When CrZr3S6 (R-3, no. 148) is calculated with r²SCAN, the calculated E_g is 0.00 eV.
When ZnAl4As4Se (R3m, no. 160) is calculated with DD-RSH-CAM with spin-orbit coupling, the calculated E_g is 2.21 eV.
When Na2LiP3O9·4H2O (P-1) is calculated with r2SCAN+rVV10, the calculated E_g is 5.90 eV.
We ran HSE on KBBr3 (P2_1/c, no. 14) and found that its calculated E_g is 5.61 eV.
We ran HSE on NaAlSe2 (I4/mcm, no. 140) and found that its calculated E_g is 3.21 eV.
When Ga2GeO5 (P2_1/c, no. 14) is calculated with r2SCAN+rVV10, the calculated E_g is 3.28 eV.
We ran HSE on Al4C2SeS (I-4, no. 82) and found that its calculated E_g is 2.28 eV.
We ran HSE on monoclinic ZnWO4 and found that its calculated E_g is 4.40 eV.
When Na2BaSiS4 (I-42m, no. 121) is calculated with r²SCAN, the calculated E_g is 3.35 eV.
We ran an optimally tuned hybrid on P2Cl4 (P-1, no. 2) and found that its calculated E_g is 4.64 eV.
We ran HSE on LiGe3SbTe5 (R3m, no. 160) and found that its calculated E_g is 1.07 eV.
We ran HSE on Sr6Y2Ga4O15 (P2/c, no. 13) and found that its calculated E_g is 5.28 eV.